Calculated properties

a free-standing (011) film of 12 cation layers cut from polar orthorhombic (Pca21) ZrO2, polar axis c, with 1 × (OH⁻ added on the positive face and H⁺ added on the negative face) per 38 Å² cell; r2SCAN+rVV10 (remark: not checked against measurements); normalised mid-film polar displacement δ/δ_bulk along the bulk displacement direction: 104 %; magnitude of the in-plane cation off-centering relative to the anions at the slab center: 0.207 angstrom; relative cation–anion displacement at the centre of the film (positive for cations shifted towards the positive surface): 0.220 angstrom
NiSi2 (space group No. 225), free-standing 3.05 nm thick (110) film, number of atomic layers: 16, T: 300 K, transport axis: [1-10]; r2SCAN meta-GGA (remark: not checked against measurements); G_ball/W: 16.4 G₀/nm; area-specific ballistic conductance G_bal/A: 0.418 ×10¹⁵ S/m²; (G_bal/A)/(G_bal/A)_bulk: 0.758; CRTA conductivity divided by the bulk value at identical τ: 0.673